diamond-cubic Ge [Fd-3m], Y on Ge's site, at the measured lattice, charge 0, spin 1/2, about C3v symmetry, nucleus: Ge with 4 Ge at 2.46 to 2.52 Å, 2.52 Å from the atom with the most spin, mean of 3 alike by r2SCAN on HSE06 geometries (remark: this charge is never the stable one; probably depends on the cell's size; sensitive to the k-mesh; the isotropic part lacks core polarization) → isotropic ⁷³Ge hyperfine constant -11.3 MHz, anisotropic ⁷³Ge hyperfine coupling constant b (A∥ = a + 2b) -1.45 MHz